Computed values

1. monoclinic ZrVSbO<sub>7</sub> (Cc, #9): r²SCAN+rVV10 crystallographic density D<sub>x</sub> 5.41 g/cc, decomposition energy ΔE<sub>d</sub> (compound minus competing phases) 60 meV/atom, cohesive energy 5.85 eV/atom
2. triclinic lanthanum zinc rhodium selenide La<sub>2</sub>ZnRhSe<sub>6</sub> (P-1, #2): r²SCAN+rVV10 crystallographic density D<sub>x</sub> 6.72 g/cc, decomposition energy ΔE<sub>d</sub> (compound minus competing phases) 60 meV/atom, cohesive energy 4.66 eV/atom
3. triclinic (NO<sub>2</sub>)Zr<sub>6</sub>(SO<sub>4</sub>)<sub>5</sub>F<sub>15</sub> (P1, #1): r²SCAN crystallographic density D<sub>x</sub> 2.71 g/cc, decomposition energy ΔE<sub>d</sub> (compound minus competing phases) 84 meV/atom, cohesive energy 5.20 eV/atom
4. RbBaLuIrO6 (F-43m): r²SCAN crystallographic density D<sub>x</sub> 8.09 g/cc, cohesive energy 5.41 eV/atom
5. monoclinic manganese cobalt germanide Mn<sub>3</sub>Co<sub>2</sub>Ge<sub>5</sub> (P2<sub>1</sub>/m, #11): r²SCAN crystallographic density D<sub>x</sub> 6.70 g/cc, decomposition energy ΔE<sub>d</sub> (compound minus competing phases) 75 meV/atom, cohesive energy 3.95 eV/atom, total density of states (TDOS) at E<sub>F</sub> 0.24 per eV per atom
6. zincblende zinc telluride: r²SCAN+rVV10 crystallographic density D<sub>x</sub> 5.70 g/cc, decomposition energy ΔE<sub>d</sub> (compound minus competing phases) -363 meV/atom, cohesive energy 2.63 eV/atom [experiment: density 5.636 g/cm³ (zincblende), cohesive energy 109 kcal/mol, or 2.36 eV per atom]
7. monoclinic tin iridium oxide SnIrO<sub>4</sub> (P2<sub>1</sub>/c, #14): r²SCAN+rVV10 crystallographic density D<sub>x</sub> 9.23 g/cc, decomposition energy ΔE<sub>d</sub> (compound minus competing phases) 23 meV/atom, cohesive energy 5.19 eV/atom, total density of states (TDOS) at E<sub>F</sub> 0.23 per eV per atom
8. monoclinic nickel hafnium selenide NiHfSe<sub>4</sub> (P2/m, #10): r²SCAN+rVV10 crystallographic density D<sub>x</sub> 7.10 g/cc, decomposition energy ΔE<sub>d</sub> (compound minus competing phases) 79 meV/atom, cohesive energy 4.60 eV/atom, total density of states (TDOS) at E<sub>F</sub> 0.18 per eV per atom
9. CeTiGe2 (P21/c): r²SCAN crystallographic density D<sub>x</sub> 6.75 g/cc, decomposition energy ΔE<sub>d</sub> (compound minus competing phases) 28 meV/atom, cohesive energy 4.87 eV/atom, total density of states (TDOS) at E<sub>F</sub> 0.71 per eV per atom
10. hexagonal titanium vanadium nitride TiV<sub>3</sub>N<sub>4</sub> (P6<sub>3</sub>/mmc, #194): r²SCAN crystallographic density D<sub>x</sub> 6.09 g/cc, decomposition energy ΔE<sub>d</sub> (compound minus competing phases) 80 meV/atom, cohesive energy 6.15 eV/atom, total density of states (TDOS) at E<sub>F</sub> 0.35 per eV per atom
11. Mg4HfPd15 (P4/mmm): r²SCAN crystallographic density D<sub>x</sub> 10.13 g/cc, decomposition energy ΔE<sub>d</sub> (compound minus competing phases) 9 meV/atom, cohesive energy 4.29 eV/atom, total density of states (TDOS) at E<sub>F</sub> 0.79 per eV per atom
12. hexagonal Li<sub>6</sub>Tc<sub>3</sub>N<sub>6</sub>HF<sub>2</sub> (P6<sub>3</sub>/mcm, #193): r²SCAN crystallographic density D<sub>x</sub> 4.90 g/cc, decomposition energy ΔE<sub>d</sub> (compound minus competing phases) 16 meV/atom, cohesive energy 4.54 eV/atom
13. cubic barium niobium molybdenum oxide Ba<sub>2</sub>NbMoO<sub>6</sub> (Fm-3m, #225): r²SCAN crystallographic density D<sub>x</sub> 6.76 g/cc
14. orthorhombic cobalt tin tungsten oxide CoSnWO<sub>6</sub> (Pbcn, #60): r²SCAN+U+rVV10 crystallographic density D<sub>x</sub> 7.65 g/cc, decomposition energy ΔE<sub>d</sub> (compound minus competing phases) 30 meV/atom
15. K2Fe2Si2O7(O2) (P-1): r²SCAN crystallographic density D<sub>x</sub> 2.78 g/cc, decomposition energy ΔE<sub>d</sub> (compound minus competing phases) 105 meV/atom, cohesive energy 5.19 eV/atom
16. rhombohedral thorium molybdenum technetium oxide ThMo<sub>2</sub>Tc<sub>3</sub>O<sub>14</sub> (R-3m, #166): r²SCAN+U crystallographic density D<sub>x</sub> 5.01 g/cc, decomposition energy ΔE<sub>d</sub> (compound minus competing phases) 83 meV/atom